Simulation summary

DFT-r2SCAN run on amorphous InGaZnO4 of low density (4.75 g/cm³), O atom (bonded to 1 In and 2 Ga; 3.22 Å from the defect) at interstitial H (charge +1; as a hydroxyl; nearest metals Zn at 2.4 Å, In at 2.5 Å, Zn at 2.6 Å, Ga at 3.3 Å and Ga at 3.7 Å) (remark: such values missed their lab check; a learned potential made the glass) finished: C_Q (e²qQ/h) of ¹⁷O = -4.87 MHz, η (EFG) = 0.76
r2SCAN+rVV10 run on free-standing (-111) slab of monoclinic (P21/c) HfO2 with 6 cation layers, bare, doped with 1 Be for Hf and 1 O vacancy per 44 Å² cell, dopants in the outermost cation layer (remark: this method missed its lab check) finished: segregation energy from the film's middle (negative if favorable) = -2.266 eV per Be
HSE06 on r2SCAN geometries run on am-Ga2O3, Ga atom (bonded to 4 O; 2.35 Å from the defect) at interstitial H (charge +1; as a hydroxyl; nearest metals Ga at 2.4 Å, Ga at 2.5 Å, Ga at 2.5 Å, Ga at 2.7 Å and Ga at 2.8 Å) (remark: such values missed their lab check; a learned potential made the glass) finished: C_Q(⁷¹Ga) = -18.2 MHz
PBEsol (partly with r2SCAN force constants) + T-matrix and Boltzmann transport run on alpha-Al2O3 (R-3c), interstitial Na, charge +1, no free-carrier scattering, 1e20 defects/cm³ (remark: the same calculation in r2SCAN missed its lab check on dopants that give free carriers; the defect's scattering is probably a little low) finished: ⟨τ_ph-def⁻¹⟩ at 2 THz (IFC perturbation only) = 0.29 ns⁻¹, ⟨τ_ph-def⁻¹⟩ at 3 THz (IFC perturbation only) = 1.6 ns⁻¹, ⟨τ_ph-def⁻¹⟩ at 4 THz (IFC perturbation only) = 5.5 ns⁻¹, ⟨τ_ph-def⁻¹⟩ at 6 THz (IFC perturbation only) = 47 ns⁻¹, ⟨τ_ph-def⁻¹⟩ at 8 THz (IFC perturbation only) = 130 ns⁻¹, ⟨τ_ph-def⁻¹⟩ at 12 THz (IFC perturbation only) = 170 ns⁻¹
r2SCAN+rVV10 run on organosilicate glass (SiCOH) with one methyl group to three Si (modelled as Si30C10O55H30), one NH3 molecule, at one cell's lowest site, centred 2.28 Å from the nearest atom of the undisturbed glass, closest contact N to Si 2.06 Å (remark: not checked against measurements; the glass is a bond-switching model) finished: binding energy of the dissolved species in the host (free gas as zero, negative if bound) = -0.54 eV, ΔZPE of dissolution = 0.15 eV
B2GP-PLYP-D3(BJ)//ωB97X-D3(BJ) run on the gas-phase dissociative ionization e⁻ + IrOBr → IrO⁺ + Br + 2 e⁻ (remark: not checked against measurements) finished: minimum energy thermochemically required for the reaction at 0 K = 13.16 eV
ωB97X-D3(BJ) run on gaseous ZnMeEt⁺, doublet, cation of: ethyl(methyl)zinc finished: minimum Zn–C distance between central atom and ligand = 1.957 Å, maximum Zn–C distance (central atom to ligand) = 2.155 Å, angle C-Zn-C = 179 degrees
ωB97M-V//ωB97X-D3(BJ) run on the gas-phase dissociative ionization e⁻ + CuCp(C2Me2) → Cu(C2Me2) + Cp⁺ + 2 e⁻, C2Me2: 2-butyne (remark: not checked against measurements) finished: minimum energy thermochemically required for the reaction at 0 K = 11.85 eV
ωB97X-D3(BJ) run on transition state of the gas-phase ligand exchange MoO2I2 + SiH3N(CH3)2 → MoO2(N(CH3)2)I + SiH3I, singlet path finished: d(Mo–I) of the breaking bond = 2.99 Å, Mayer bond order of the breaking Mo–I bond = 0.48, d(Si–N) of the breaking bond = 2.39 Å, Mayer bond order of the breaking Si–N bond = 0.24, r_Mo–N (forming bond) = 2.02 Å, MBO of the forming Mo–N bond = 0.76
HSE06-D3(BJ)//r2SCAN+rVV10 run on otherwise hydrogen-covered GaN (0001) face with a single Al atom incorporated at the closest equivalent outermost-layer site not directly bonded to the reaction center, reaction NH2* + H* → NH3(g) (recombinative desorption) at two neighbouring top atoms (Ga-NH2 and Ga-H), H on three top atoms in four, 1.05 nm² cell (remark: not checked against measurements; the surface rearranged as it relaxed) finished: energy of reaction to the separated products = 2.95 eV, reaction energy to the adsorbed products, before desorption = 1.10 eV, energy required to desorb the gaseous product = 1.85 eV
r2SCAN+rVV10 run on free-standing (100) film of 7 cation layers cut from body-centred tetragonal (P42/mnm) GaN, indexed on a 5.5 × 5.5 × 3.2 Å cell, bare (remark: not checked against measurements; the k-mesh can miss a band edge) finished: average ionization potential of the two surfaces = 5.85 eV, electron affinity E_vac − E_C (avg. of both sides) = 3.61 eV, calculated band-gap energy (counting any surface states) = 2.2 eV
scalar-relativistic r2SCAN run on an isolated pair of neutral Mo and Ba atoms, lowest electronic state found, head-on collision, by centre-of-mass energy (remark: not checked against measurements) finished: r_min(E = 1000 eV) = 0.713 Å, r_min(E = 3000 eV) = 0.513 Å